Compound & System & Functional & Remark & Result \\
\hline
amorphous 3:1:2 indium-gallium-zinc oxide & O atom (neighbours Ga at 1.83 Å (which has 5 O), In at 2.08 Å (5 O), In at 2.11 Å (6 O)), undefected host, quenched structure no. 2, broadening width 1 eV, energies corrected to reproduce the experimental peak in ZnO & LAK with a full core hole on r2SCAN geometries & such values missed their lab check; a learned potential made the glass & O K-edge XANES onset energy at σ = 0.25 Mb 532.26 eV; O K-edge XAS centroid (528–548 eV) 538.97 eV; oxygen K-edge absorption peak energy (1st of 4 peaks) 534.1 eV; energy position of oxygen K-edge XANES peak 2 of 4 536.1 eV; energy of the 3rd of 4 absorption maxima at the oxygen K edge 540.9 eV; O K-edge XAS peak position (4th of 4 peaks) 545.0 eV \\
gaseous AlCl3(CO) & name: carbonyltrichloroaluminium & ωB97M-V//ωB97X-D3(BJ) & not checked against measurements & vertical ionization energy 11.44 eV; adiabatic IE 10.84 eV; vertical electron affinity EA_v 0.35 eV; EA_ad 1.57 eV; anion vertical detachment energy 2.75 eV \\
wurtzite AlN with silicon substituted on 6.25% of cation sites and a compensating cation-vacancy concentration of 2.08% of cation sites & stress-free, one Al₄₄Si₃N₄₈ SQS, most favourable unconstrained ferroelectric reversal path identified in a cell of 48 f.u. & DFT-LDA & not checked against measurements & energy barrier for polarization reversal 70.2 meV per formula unit \\
lone silver adatom on suspended monolayer 1H-WS₂ with one W vacancy and its entire first S coordination shell of six atoms also vacant & at the relaxed adatom position & r2SCAN+rVV10 & - & Bader charge of Ag -0.23 e; Hirshfeld magnetic moment of Ag 0.15 Bohr magnetons; spin moment of the whole cell (N↑ − N↓) 5 Bohr magnetons; shortest Ag–W interatomic distance 3.04 Å \\